Hg2Cd3Se5 in Imm2, orthorhombic | Stillinger-Weber (force field) | volume 27.9 Å³/atom
Al2Co4Ir in R3m, rhombohedral | MACE-MPA-0 (machine-learned potential) (remark: without LO-TO splitting) | highest zone-center phonon frequency 306 cm-1
BeHg2Te3 in I4/mmm, tetragonal | MACE-MPA-0 (machine-learned potential) (remark: without LO-TO splitting) | highest zone-center phonon frequency 349 cm-1
Ga4AuAgPt2 in Pm, monoclinic | vdW-DF3-opt2 | density of states within about 0.2 eV of the Fermi level 0.274 states/eV per atom
tetragonal RhTi | r2SCAN meta-GGA | density 8.458 g/cm³ | mean distance to the nearest neighbour 2.682 Å | mean distance from the Rh site to its 8 nearest neighbours 2.682 Å; vs experiment: RhTi (phase not stated): density = 8.31 g/cm³
BiIn5Au6 in R32, rhombohedral, +4.5% uniaxial strain parallel to [1-100] | PET-OMAD-S (machine-learned potential) | volume 22.5 Å³/atom
Au5La in F-43m, cubic | SevenNet-0 (machine-learned potential) | bulk modulus 105 GPa
Co3Ru7Mo2 in Pm, monoclinic | PBEsol+DMFT | largest lasting moment of a d shell in the paramagnet 0.398 μB | largest instantaneous moment of a d shell 1.768 μB | mass enhancement of the quasiparticles 1.354
SnHg5Se5Te in Pmm2, orthorhombic | PET-OMAD-S (machine-learned potential) (remark: without LO-TO splitting) | highest zone-center phonon frequency 165 cm-1
Au2KP in I-42d, tetragonal, +1.5% (001) biaxial strain | MACE-MPA-0 (machine-learned potential) (remark: doubtful) | energy relative to the unstrained cell 0.564 meV/atom | mean in-plane stress, positive in tension 0.186 GPa
MoWC2 in P-6m2 | DFT (PBEsol) | elastic Debye temperature 719.4 K
Pb2AgCu3S4Se2 in P1, triclinic | PET-OMat-S (machine-learned potential) | shear modulus (Hill average) 12.55 GPa | Young's modulus (Hill average) 34.94 GPa | Poisson's ratio (Hill average) 0.393 | longitudinal speed of sound in a polycrystal 3.486 km/s | transverse speed of sound in a polycrystal 1.466 km/s | elastic Debye temperature 171.9 K